Computed values

| Formula | Case | Theory | Remark | Shortest Hf–O bond length [angstrom] | Longest Hf-O bond distance [angstrom] | Length of the Hf-Cl bond to the adsorbed species [angstrom] |
|---|---|---|---|---|---|---|
| OH-terminated amorphous HfO2 (6.7 OH nm⁻²) | surface Hf atom (bonded to 6 O, and to Cl of the adsorbate; 1.3 Å below the adsorbate-free surface's top heavy atom) beside reacted Si(nPr)Cl3 (split into C3H7Cl2Si (on O) and Cl (on Hf)), coverage 0.84 per nm² | r2SCAN+rVV10 | one small patch, and a learned potential made the glass; other products may be lower | 2.01 | 2.35 | 2.52 |